DFT results

cubic perovskite BaMoO3(210) slab by DFT-r2SCAN → WF 2.37 eV
monoclinic Fe7Al(131) slab [No. 12] by DFT-r2SCAN → WF 3.83 eV
CoS2 [Pa-3], (110) surface by r²SCAN+rVV10 → WF 5.48 eV
tetragonal Ba2LaNb5O15(101) slab [No. 127] by DFT-r2SCAN → WF 2.63 eV
hexagonal La3Pt2Au3Bi(30-32) slab [No. 189] by DFT-PBEsol → WF 3.24 eV
Co4NiIr5 [P2/c], (201) surface by DFT-r2SCAN → WF 4.88 eV
La2PdAs2 [P63/mmc], (10-13) surface by DFT-r2SCAN → WF 3.52 eV
BaSnGe [P-3m1], (01-13) surface by DFT-r2SCAN → WF 3.10 eV
Co3Ni [I4/mmm], (111) surface by DFT-r2SCAN → WF 4.62 eV
orthorhombic FeCoP(210) slab [No. 62] by DFT-r2SCAN → WF 4.75 eV
rock-salt thorium(IV) carbide(100) slab by DFT-PBEsol → WF 2.93 eV
hexagonal Co5Si3(10-11) slab [No. 193] by DFT-r2SCAN → WF 4.75 eV
monoclinic Ce6Fe2Ga(20-1) slab [No. 12] by DFT-r2SCAN → WF 2.69 eV
rhombohedral Hf3O(11-26) slab [No. 167] by DFT-r2SCAN → WF 3.44 eV
Nb6BiSb [Pm-3], (221) surface by DFT-r2SCAN → WF 3.78 eV
cubic Au2Ga3Al(111) slab [No. 224] by DFT-r2SCAN → WF 4.44 eV
Cr4CH2 [Pbam], (010) surface by DFT-r2SCAN → WF 4.13 eV
Mg2NiRh5B2 [P4/mbm], (110) surface by DFT-r2SCAN → WF 4.39 eV
trigonal Li2Mg3VMo6N12(0001) slab [No. 162] by DFT-r2SCAN → WF 2.78 eV
Zr3TaW2TcNiC4 [P4mm], (110) surface, no spin by DFT-PBEsol → WF 4.15 eV
orthorhombic CaLa3NiPd11(120) slab [No. 42], NSP calculation by DFT-r2SCAN → WF 3.63 eV
Mn3Fe [R-3m], (01-15) surface by DFT-r2SCAN → WF 4.27 eV
tetragonal nickel polonide(101) slab [No. 129], NSP calculation by r²SCAN+rVV10 → WF 4.48 eV
cubic MgMn2Zn(210) slab [No. 225] by DFT-r2SCAN → WF 3.83 eV